First-principles data

AgMo<sub>6</sub>Te<sub>6</sub> in C2/m, monoclinic by r2SCAN+rVV10 => states at the Fermi level per eV per atom of its element (Ag 4d) 0.10, states at the Fermi level per eV per atom of its element (Mo 4d) 0.21, states at the Fermi level per eV per atom of its element (Te 5s) 0.003, states at the Fermi level per eV per atom of its element (Te 5p) 0.35